| Formula | Symmetry | System | Functional | Remark | Result | measured |
|---|---|---|---|---|---|---|
| hexagonal lanthanum sesquioxide | - | interstitial vanadium diffusion, q = +2, unpaired electrons: 3 | HSE06 hybrid DFT | The lowest form's or the saddle's largest moves, in the smaller cell and then in HSE06, add up to over 0.8 Å, so HSE06's value is less sure | migration energy in the (0 0 1) plane 1.76 eV | - |
| Li2HfF6 | P-31m | Al on Hf's site | HSE06 hybrid DFT | further charges may be stable | (0/-) defect level above the top of the valence band 1.92 eV; (0/-) defect level below the bottom of the conduction band 7.98 eV | - |
| monoclinic GePdTe3 | C2/m | - | r2SCAN+rVV10 | - | dNN(Ge–Te) 2.59 Å; dNN(Pd–Te) 2.62 Å | - |
| cubic ordered ZnTe0.75Se0.25 | P-43m | Co_Zn | r2SCAN+rVV10 with HSE06 band edges | - | emission linewidth at room temperature for hole capture by the -1 charge state 0.21 eV | - |
| Ca5Ga2Sb6 | Pbam | (010) surface, ending in Sb over Ga | r2SCAN+rVV10 | - | work function φ 3.7 eV | - |
| wurtzite GaAs | P63mc | C on As's site | HSE06 hybrid DFT | - | (0/-) defect level above the top of the valence band 0.04 eV; (0/-) defect level below the bottom of the conduction band 1.31 eV | GaAs (F-43m): defect level above the valence band = 0.026 eV (for C, shallow acceptor), defect level above the valence band = 27 meV (for C, acceptor, As site) |
| tetragonal AlRh4TiZn2 | P4/mmm | (100)-oriented surface, terminated by Rh2ZnAl over TiRh2Zn | r2SCAN meta-GGA | - | work function φ 4.6 eV | - |
| orthorhombic potassium metatitanate | Cmcm | F_O, at (0.37, 0, 0) on a 8e lattice site | r2SCAN with HSE06 band edges | - | unpaired-spin count for q = +1 0.00; unpaired-spin count for q = 0 1 | - |
| K4HgAs2 | R-3m | neutral As vacancy, As-rich | r2SCAN+rVV10 | - | energy of formation 2.1 eV | - |
| HfZrO4 | P21 | self-trapped hole | r2SCAN meta-GGA | - | trapping energy 0.58 eV; level position above the VBM 1.62 eV; lattice deformation energy 1.04 eV; barrier height for site-to-site hopping 0.22 eV | - |
| TaRuSb | F-43m | Sn on Sb's site, in the growth that favours it most | r2SCAN with HSE06 band edges | - | defect formation energy at mid-gap 0.17 eV | - |
| monoclinic barium tetrafluoroborate | C2/m | (100)-oriented surface, terminated by F over B, from the bulk band edges | r2SCAN meta-GGA | - | VBM depth below vacuum 11.3 eV | - |
| tetragonal BeCdGe2P4 | I-4 | V_Cd | r2SCAN with HSE06 band edges | further charges may be stable | emission FWHM at room temperature for electron capture in charge state +1 0.27 eV | - |
| trigonal BaO6RhRu | P312 | (10-11)-oriented surface, terminated by 2 O over Ru and, on the other side, terminated by 2 O over Rh | r2SCAN meta-GGA | - | mean surface energy γ 0.68 J/m2; average of the principal surface stresses (mean of both faces, tension positive) 0.2 N/m | - |
| wurtzite GaN | P63mc | Cd on Ga's site next to O on N's site | HSE06 hybrid DFT | shallow levels aren't counted | stable charge state for all Fermi levels in the gap 0 e | - |
| monoclinic BiIn3S4 | Cc | S_In | HSE06 hybrid DFT | - | (3+/+) defect level above the top of the valence band 0.46 eV; (3+/+) defect level below the bottom of the conduction band 0.74 eV | - |
| monoclinic AsBePSi | Cc | (010)-oriented surface, terminated by SiAs over BeP, from the bulk band edges | HSE06 hybrid DFT | - | CBM depth below vacuum 4.0 eV | - |
| TlHCO2 | Pnna | interstitial H, in equilibrium with the phases into which the crystal would decompose | r2SCAN with HSE06 band edges | - | ΔEf(q = +1) with the Fermi energy at the VBM -1.29 eV; ΔEf(q = -1) with the Fermi energy at the VBM 3.76 eV | - |
| monoclinic CdCu2S3SiTe | Cm | (11-1)-oriented surface, terminated by a half layer of Cd over S, from the bulk band edges | HSE06 hybrid DFT | - | CBM depth below vacuum 3.9 eV | - |
| rhombohedral B2O6SrZr | R-3 | (10-14)-oriented surface, terminated by O over O and SrZrB2O2, from the bulk band edges | HSE06 hybrid DFT | - | VBM depth below vacuum 7.8 eV | - |
| orthorhombic AuEuIn4 | Cmcm | (001)-oriented surface, terminated by a half layer of In over In and EuAuIn | r2SCAN meta-GGA | - | work function φ 4.0 eV | - |
| rhombohedral AlAsCdSe | R3m | V_Se | HSE06 hybrid DFT | - | (2+/0) defect level above the top of the valence band 0.58 eV; (2+/0) defect level below the bottom of the conduction band 1.43 eV | - |
| hexagonal Au2Ba | P6/mmm | (10-10)-oriented surface, terminated by Au over Ba | r2SCAN meta-GGA | - | work function φ 4.1 eV | - |
| trigonal BaF6MgNi | P-31c | (10-11)-oriented surface, terminated by F over Ni and F, from the bulk band edges | r2SCAN+U | - | VBM depth below vacuum 7.5 eV | - |
| hexagonal GST-124 | - | (0001)-oriented surface, terminated by Te over Sb | r2SCAN+rVV10 | - | energy per unit area to cleave the crystal 19.9 meV/Å^2; isotropic surface stress f (tensile positive) 0.2 N/m | - |
| orthorhombic BLa3N2O3 | Pnma | C_N, 4c lattice site at (0.24, 0.25, 0.3) in reduced coordinates | HSE06 hybrid DFT | - | (0/-) defect level above the top of the valence band 1.51 eV; (0/-) defect level below the bottom of the conduction band 0.64 eV | - |
| AgTi4(PO4)6 | P-1 | (100) surface, ending in AgO (out of AgO2) over O, from the bulk band edges | HSE06 hybrid DFT | - | CBM depth below vacuum 7.5 eV | - |
| tetragonal AgInS4Zn2 | I-42m | Sr_Ag, at the defect's most favorable μ limit | r2SCAN with HSE06 band edges | - | ΔEf(q = +1) with the Fermi energy at the VBM 0.41 eV; ΔEf(q = 0) with the Fermi energy at the VBM 2.55 eV | - |
| monoclinic Ba2Ge4Ni5 | C2/m | (20-1)-oriented surface, terminated by Ni over Ba | r2SCAN meta-GGA | - | isotropic surface stress f (tensile positive) 0.7 N/m | - |
| orthorhombic CaO7P2Pd | Imma | Y_Ca | r2SCAN with HSE06 band edges | - | (+/0) defect level above the top of the valence band 2.09 eV; (+/0) defect level below the bottom of the conduction band 0.28 eV | - |
| hexagonal InSe2Ta | P-6m2 | (10-10)-oriented surface, terminated by InSe2 over Ta | r2SCAN meta-GGA | - | work function φ 5.2 eV | - |
| MgZn7O8 | P3m1 | (11-20) surface, ending in half a plane of Zn4O4 over MgZn3O4 | r2SCAN meta-GGA | - | γ_surf 1.2 J/m2 | - |